Simulation summary

According to LAK on r²SCAN geometries, an O atom (neighbours Ga at 1.91 Å (which has 4 O), Zn at 2.04 Å (4 O), In at 2.19 Å (6 O), In at 2.34 Å (4 O); 2.81 Å from the defect) at an O vacancy (charge +1; the missing O was bonded to 1 In, 1 Ga and 2 Zn; nearest metals In at 1.9 Å, Zn at 2.3 Å, Zn at 2.4 Å, Ga at 2.7 Å and Zn at 3.6 Å) in underdense amorphous InGaZnO4 of density 5.24 g/cm³ (remark: not checked against measurements; a learned potential made the glass; this form is never the stable one in HSE06) has an isotropic ¹⁷O hyperfine coupling of -102 MHz, a principal ¹⁷O hyperfine value (smallest in size) of -94.0 MHz, a principal ¹⁷O hyperfine value (middle in size) of -94.0 MHz and a principal ¹⁷O hyperfine value (largest in size) of -119 MHz.